Calculated properties

PdNiAgIn₂ [P3m1], -0.75% equibiaxial strain in (0001); DFT (PBEsol); ε⊥ (normal to the (0001) plane): 0.592 %
LiF₂H [R-3m], -1% equibiaxial strain in (0001); DFT (PBE); ε⊥ (normal to the (0001) plane): 0.279 %
CaY₂CrO₆ [R-3], -3% equibiaxial strain in (0001); DFT (PBEsol); ε⊥ (normal to the (0001) plane): 1.838 %
HfMoSe₃Te [P3m1], +3% equibiaxial strain in (0001); rev-vdW-DF2; ε⊥ (normal to the (0001) plane): -1.624 %
4H-silicon carbide [P6₃mc], +0.8% equibiaxial strain in (0001); DFT (PBE); ε⊥ (normal to the (0001) plane): -0.148 %
CoNi₄Cu₅ [P-6m2], -1.5% equibiaxial strain in (0001); DFT (PBEsol); ε⊥ (normal to the (0001) plane): 0.939 %
AuAg₂PdIn [R3m], -2.4% equibiaxial strain in (0001); DFT (r2SCAN); ε⊥ (normal to the (0001) plane): 2.708 %
Ge₂SbAuTe₅ [P3m1], -1% equibiaxial strain in (0001); DFT (PBE); ε⊥ (normal to the (0001) plane): 1.400 %
hexagonal copper monoselenide, -1.6% equibiaxial strain in (0001); DFT (PBEsol); ε⊥ (normal to the (0001) plane): 0.746 %
VPtS₂Se₂ [P-3m1], -1.6% equibiaxial strain in (0001); PBE+D3(BJ); ε⊥ (normal to the (0001) plane): 2.468 %
ordered Mg₀.₅Hg₀.₅S [R3m], -1.2% equibiaxial strain in (0001); DFT (PBEsol); ε⊥ (normal to the (0001) plane): 1.149 %
ordered In₀.₅Al₀.₅N [P3m1], +2% equibiaxial strain in (0001); DFT (PBE); ε⊥ (normal to the (0001) plane): -1.098 %